First-principles data

Calculations on NaMg2AlTe4 (Pc) with DFT-HSE06 yield a computed E_g^dir of 2.85 eV and a computed E_gap with SO coupling of 2.63 eV.

With r²SCAN+rVV10, we obtain for Sc4GeSi2Te (Cmcm) a cell volume per atom of 20.0 Å^3/atom.

With DFT-PBEsol, we obtain for Sr15AcCr15AtO64 (P1) a magnetization M of 0.00 μB per atom.

Calculations on Ba2(O2)(OH)2 (P21/c) with DFT-r2SCAN yield a crystallographic density D_x of 4.92 g/cm^3, an energy relative to competing phases of 25 meV/atom and a cohesive energy per atom of 4.48 eV per atom.

Calculations on Ca4TeS3 (P21/m) with r²SCAN+rVV10 yield a K_0 of 56 GPa.

Calculations on SnTe3 (R-3m) with DFT-r2SCAN yield a crystallographic density D_x of 6.60 g/cm^3, an energy relative to competing phases of 134 meV/atom, a cohesive energy per atom of 2.52 eV per atom and a total density of states (TDOS) at E_F of 0.63 per eV per atom.

With B3LYP, we obtain for Rh2As (Fm-3m) a ΔH_f of -0.60 eV per atom.

Calculations on AlSbO4 (I41md) with DFT-HSE06 yield a computed E_g^dir of 3.52 eV and a computed E_gap with SO coupling of 3.52 eV.